DD-RSH-CAM run on HfO2 (space group Pca21), vanadium (V, which isn't a vacancy) on Hf's site (remark: less sure for a partly filled d or f shell; a charge may not be stable; the carriers may be the host's own; this method missed its lab check) finished: trap level E_t − E_v (−2/−3) = 6.83 eV, trap depth E_c − E_t (−2/−3) = 0.27 eV
r²SCAN run on nitrogen incorporated in place of oxygen in an amorphous oxide of In, Ga and Zn in the atomic ratio 5:1:3, at an O site with original Zn–O bonds of 1.90 and 2.10 Å and In–O bonds of 2.11 and 2.15 Å (remark: a learned potential made the glass; not checked against measurements, and a related check on crystals missed; one site in one model) finished: trap level E_t − E_v (+1/−1) = 0.61 eV
r2SCAN+rVV10 run on Co on W's site in free-standing monolayer 2H-WS2 (remark: such values missed their lab check) finished: trap level E_t − E_v (−1/−2) = 2.28 eV, trap depth E_c − E_t (−1/−2) = -0.31 eV, position of the -1/-2 defect transition level relative to E_vac = -3.67 eV
G0W0 from r2SCAN + r2SCAN relaxation energies run on sinoite (Si2ON2), Ta(i) center (remark: a lower state may be missing; spin-orbit coupling matters here, and is left out; less sure for a partly filled d or f shell; the host's gap may be too narrow; not converged with the cell's size; not checked against measurements) finished: trap level E_t − E_v (0/−1) = 5.07 eV, trap level E_t − E_v (−1/−2) = 6.17 eV
r²SCAN run on wurtzite GaN (space group P6_3mc), nearest-neighbor B(Ga)–Va(N) pair, global-minimum configuration found for each charge state (remark: its two charges lie on unlike sites or axes; not checked against measurements) finished: trap level E_t − E_v (+3/+1) = 0.17 eV, pressure coefficient of ε(+3/+1) − E_V = -40 meV/GPa, pressure coefficient of the (+3/+1) transition level relative to the conduction band, as depth below the CBM = 76 meV/GPa
HISS run on InGaZnO4 (space group P2/m), Li(Zn) center, no cation disorder, net spin moment per supercell 1 μB in charge state 0 and 0 μB in charge state -1 (remark: this method missed its lab check) finished: trap level E_t − E_v (0/−1) = 1.18 eV, trap depth E_c − E_t (0/−1) = 2.86 eV
DD-r2SCAN run on 3C-SiC (space group F-43m), nearest-neighbor B(C)–B(C) pair, global-minimum configuration found for each charge state (remark: not checked against measurements) finished: trap level E_t − E_v (0/−1) = 1.26 eV, pressure coefficient of ε(0/-1) − E_V = 8 meV/GPa, pressure coefficient of the (0/-1) transition level relative to the conduction band, as depth below the CBM = -10 meV/GPa
HSE06 run on alpha-quartz SiO2 (space group P3221), C on O's site, in its lowest form at each charge (remark: not checked against measurements) finished: trap level E_t − E_v (0/−1) = 5.13 eV, pressure coefficient of ε(0/-1) − E_V = -19 meV/GPa, pressure coefficient of the (0/-1) transition level relative to the conduction band, as depth below the CBM = 124 meV/GPa